{"compound": "ZrSiC₂", "space_group": "P6₃mc, No. 186", "system": "under biaxial strain of -3% in the (0001) plane, other dimensions fixed", "method": "GGA-PBEsol", "electron effective mass m* [m₀]": 0.42}
{"compound": "6H-SiC", "space_group": "P63mc", "system": "-2% biaxial strain in the (0001) plane", "experiment": "unstrained SiC (6H, P63mc): electron mass 0.61 m_e", "method": "GFN1-xTB (tight binding)", "electron effective mass m* [m₀]": 0.61}
{"compound": "ordered AlAs₀.₅Sb₀.₅", "space_group": "R3m, No. 160", "method": "optB88-vdW", "electron effective mass m* [m₀]": 0.09}
{"compound": "MgZn3S4", "space_group": "Pmm2", "system": "+2% biaxial strain in the (001) plane", "method": "GGA-PBE", "electron effective mass m* [m₀]": 0.19}
{"compound": "In3AlO6", "space_group": "R3", "system": "+1% biaxial strain in the (11-20) plane", "method": "r2SCAN meta-GGA", "electron effective mass m* [m₀]": 0.23}
{"compound": "Sn2Ge2Se5S3", "system": "sheet, +2.4% biaxial strain in its plane", "method": "DFT-LDA", "electron effective mass m* [m₀]": 0.38}
{"compound": "Pb₄Nb₂O₉", "space_group": "P3̄m1, No. 164", "method": "SCAN", "electron effective mass m* [m₀]": 0.52}
{"compound": "CSiO₄", "space_group": "P2₁, No. 4", "method": "revPBE", "electron effective mass m* [m₀]": 0.59}